First-principles data

monoclinic Ga₄GeO₈(201̄)/hexagonal WSe₂(0001) heterojunction by r2SCAN+rVV10 with HSE06 band edges → valence offset (film less substrate) -4.45 eV, conduction offset (film less substrate) -1.62 eV